DFT results

Crystal & Method & Remark & Upper-bound log10 k(p→∞) at 200 °C, with k in s⁻¹ & Upper-bound log10 k(p→∞) at 300 °C, with k in s⁻¹ & Upper-bound log10 k(p→∞) at 400 °C, with k in s⁻¹ \\
\hline
gas-phase reaction SnH3Cl → SnH3 + Cl & a collision-limit estimate on ωB97M(2)//PBE0-D3(BJ) & not checked against measurements & -26.2 & -18.8 & -13.5 \\
gas-phase reaction TaO(NEtMe)3 → TaO(NEtMe)2 + NEtMe & a collision-limit estimate on r2SCAN-D4//PBE0-D3(BJ) & not checked against measurements & -18.4 & -11.6 & -6.8 \\